Computed values

elpasolite-type Cs2AgInF6 was studied in HSEsol, where its net magnetic moment μ equals 0.00 μB/atom.
Within PBEsol, Ca3Sn in Pm-3m is found to have a net magnetic moment μ of 0.00 μB/atom.
Within HSE06, Zn2SiO4-III in Pnma is found to have a net magnetic moment μ of 0.00 μB/atom.
C1 Ni1 Sr1 in P42/mmc, #131 was studied in r²SCAN (remark: the magnetic order is undecided), where its net magnetic moment μ equals 0.00 μB/atom.
Within r²SCAN, N2 Nb1 Ti1 in R-3m, #166 is found to have a net magnetic moment μ of 0.00 μB/atom.
Within r²SCAN, Gd1 O3 Sb1 in Pnma, #62 is found to have a net magnetic moment μ of 0.00 μB/atom.
Co3 Ge1 Mg1 Mn1 in P63mc, #186 was studied in r2SCAN+rVV10, where its net magnetic moment μ equals 1.45 μB/atom.
As1 Sb1 Sn3 in C2/c, #15 was studied in r2SCAN+rVV10, where its net magnetic moment μ equals 0.00 μB/atom.
Hf2 Ni1 O6 in P21212, #18 was studied in r2SCAN+U, where its net magnetic moment μ equals 0.00 μB/atom.
Cr4MnAl2 in I4/mmm was studied in r²SCAN, where its net magnetic moment μ equals 0.00 μB/atom.
Within r2SCAN+rVV10, B1 F9 Y2 in P21/m, #11 is found to have a net magnetic moment μ of 0.00 μB/atom.
S2 Se1 Ti2 in Cc, #9 was studied in r2SCAN+rVV10 (remark: the magnetic order is undecided), where its net magnetic moment μ equals 0.00 μB/atom.
Within r²SCAN, Sr5PtC2S2 in C2/m is found to have a net magnetic moment μ of 0.00 μB/atom.
Within r2SCAN+rVV10, O1 Rh2 S2 in P21/c, #14 is found to have a net magnetic moment μ of 0.00 μB/atom.
CrSi3 in P-1 was studied in r²SCAN, where its net magnetic moment μ equals 0.00 μB/atom.
Within r2SCAN+U, Cr3 Nb2 O12 W1 in I41md, #109 is found to have a net magnetic moment μ of 0.56 μB/atom.